Simulation summary

Calculations on tetragonal BeCN2(110) in I-42d (outermost layer N, subsurface BeC) with r²SCAN yield an outward relaxation of surface N atoms relative to the slab center of -0.15 Å. With r²SCAN+U, we obtain for orthorhombic Fe4CaO6(130) in Cmcm (outermost layer half a layer of CaO, subsurface O) an outward relaxation of surface O atoms relative to the slab center of 0.01 Å and an outward relaxation of surface Ca atoms relative to the slab center of -0.07 Å. Calculations on the (111) surface of Sr2CaSnTe4 in P2/m (ending in Sr2CaSnTe4 over Sr2CaSnTe4) with r²SCAN+rVV10 yield an outward relaxation of surface Te atoms relative to the slab center of 0.02 Å, an outward relaxation of surface Sr atoms relative to the slab center of -0.06 Å, an outward relaxation of surface Sn atoms relative to the slab center of -0.16 Å and an outward relaxation of surface Ca atoms relative to the slab center of -0.17 Å. With r²SCAN, we obtain for tetragonal InMg7(101) in I4/mmm (outermost layer half a layer of In, subsurface Mg) an outward relaxation of surface In atoms relative to the slab center of -0.27 Å. With r²SCAN+U, we obtain for Rh2O3(II)-type iron sesquioxide(001) in Pbcn (outermost layer half a layer of O, subsurface O and Fe) an outward relaxation of surface O atoms relative to the slab center of 0.01 Å. Calculations on Th2Zn17-type Co17Y2(10-11) (outermost layer half a layer of Co, subsurface YCo2) with r²SCAN yield an outward relaxation of surface Co atoms relative to the slab center of -0.09 Å. Calculations on the (20-1) surface of Rh3Te4 in C2/m (ending in Te over Rh, Te and Rh) with r²SCAN yield an outward relaxation of surface Te atoms relative to the slab center of -0.02 Å. Calculations on tetragonal Zn2CaGe2(001) in I4/mmm (outermost layer half a layer of Ca, subsurface Ge) with r²SCAN yield an outward relaxation of surface Ca atoms relative to the slab center of -0.35 Å. With r²SCAN, we obtain for tetragonal Bi2TmO4Cl(001) in P4/mmm (outermost layer half a layer of Cl, subsurface Bi) an outward relaxation of surface Cl atoms relative to the slab center of -0.34 Å. With r²SCAN, we obtain for the (110) surface of ZrPd2 in I4/mmm (ending in ZrPd2 over ZrPd2) an outward relaxation of surface Pd atoms relative to the slab center of -0.11 Å and an outward relaxation of surface Zr atoms relative to the slab center of -0.06 Å. Calculations on CsCl-type RhSc(110) (outermost layer RhSc, subsurface RhSc) with r²SCAN yield an outward relaxation of surface Rh atoms relative to the slab center of -0.17 Å and an outward relaxation of surface Sc atoms relative to the slab center of 0.05 Å. Calculations on orthorhombic K2FeSO4F3(100) in Pbcn (outermost layer K, subsurface F) with r²SCAN+U yield an outward relaxation of surface K atoms relative to the slab center of -0.33 Å. Calculations on monoclinic Cr2Yb2C3(100) in C2/m (outermost layer C, subsurface Cr) with r²SCAN yield an outward relaxation of surface C atoms relative to the slab center of -0.42 Å. With r²SCAN+rVV10, we obtain for the (101) surface plane of tetragonal carbon dioxide (CO2) in P42/mnm (outermost layer O, subsurface C) an outward relaxation of surface O atoms relative to the slab center of 0.06 Å. With r²SCAN, we obtain for tetragonal Ta2Ge(110) in I4/mcm (outermost layer half a layer of Ge, subsurface Ta) an outward relaxation of surface Ge atoms relative to the slab center of -0.05 Å. With r²SCAN+rVV10, we obtain for the (001) surface of AgCd2InS4 in I-42m (ending in half a plane of Cd over 2 S) an outward relaxation of surface Cd atoms relative to the slab center of -1.23 Å.